C20H10N2 (P-1) (at 4.5 GPa) was studied in non-SCC DFTB+LJ (tight binding), where its theoretical smallest direct gap equals 1.428 eV.

VMoB2 (Amm2) was studied in SevenNet-0 (machine-learned potential), where its bulk modulus K equals 242 GPa.